Calculated properties

mBEEF gives intermetallic V3Pd2Pt [P4/mmm] (+0.8% uniaxial strain parallel to [110]) a density of states within about 0.2 eV of the Fermi level of 0.735 states/eV per atom.

HISS gives USbBi [P4/nmm] (+2.4% biaxial strain in the (001) plane) a theoretical band gap of 0.00 eV.

r2SCAN+D3(BJ) gives tetragonal CHN (pressurized to 0.5 GPa) a lowest optical phonon at the zone centre (negative if imaginary) of 232.2 cm⁻¹.

MACE-MPA-0 (machine-learned potential) gives Y6NbS12 (yttrium niobium sulfide) [R-3] a bulk modulus of 58 GPa.

r2SCAN+SOC gives Nb3MoC4 (niobium molybdenum carbide) [I4/mmm] a volume of 11.0 Å³/atom.

DFT-PBEsol predicts that intermetallic TaRh3Co3Al [Amm2] has a lowest optical phonon at the zone centre (negative if imaginary) of 92.77 cm⁻¹.

DFT-PBEsol predicts that Cd2HgSSe2 [Cmc21] (remark: doubtful: the gap is so narrow that the bands may be inverted) has a hole mass (harmonic mean over directions) of 0.133 m_e.

PET-OMat-S (machine-learned potential) gives Zr2BP [Cmcm] an energy of formation of -0.93 eV/atom.

DFT-PBEsol predicts that intermetallic FeRhPt [I4mm] (remark: not the ground state) has an elastic constant C12 of 116.5 GPa, an elastic constant C13 of 177.8 GPa, an elastic constant C33 of 330.4 GPa, an elastic constant C44 of 139.7 GPa, a largest spin moment on one atom of 2.601 μB and a Poisson's ratio (Hill average) of 0.297.

BEEF-vdW predicts that intermetallic FeCoNi3 [R3m] has a density of states within about 0.2 eV of the Fermi level of 1.033 states/eV per atom, a spin polarisation near the Fermi level of -70.00 % and a largest spin moment on one atom of 2.532 μB.

SCAN gives AgTaO3 (silver tantalate) [C2/m] (pressurized to 1.5 GPa) a mean electron mass of 0.52 m_e.

DFT-HSE06 predicts that TiCo6Ge6 (titanium cobalt germanide) [P6/mmm] has a theoretical band gap of 0.00 eV.